Computed values

Q: What does r²SCAN+rVV10 on rev-vdW-DF2 geometries give for an ordered monolayer of the amine C18H39N (R-NH2 → RNH2*, R = octadecyl) on clean Pt(111) (remark: this kind of calculation missed its lab check)?
A: The energetically most favorable coverage on a per-molecule basis (out of 3.75, 4.28 and 5) is 3.75 molecules/nm².